Simulation summary

With r²SCAN, we obtain for gallium on the hafnium site near the interface of a-HfO2 on a-In3GaZn2O8 (0.1 Å into the amorphous In3GaZn2O8 from interface 1, at a site bonded to 6 O) (remark: one site in one model; shallow levels aren't counted) a stable charge with the Fermi level at the VBM of amorphous In3GaZn2O8 of 1 e and a stable charge with the Fermi level at the CBM of amorphous In3GaZn2O8 of -1 e.